DFT results

## O dangling bond (backed by one Si) with added H near the interface of SiO2 on Si(001), within non-crystalline SiO₂, 4.0 Å from interface no. 1
r²SCAN results
remark: one site in one model; a lower structure may be missing; the same calculation in HSE06 missed its lab check
binding energy (positive if bound) relative to interstitial H 2.3 Å into the amorphous SiO2 (Fermi level at the VBM of Si): 3.24 eV
binding energy (positive if bound) relative to interstitial H 2.3 Å into the amorphous SiO2 (Fermi level at mid-gap of Si): 3.10 eV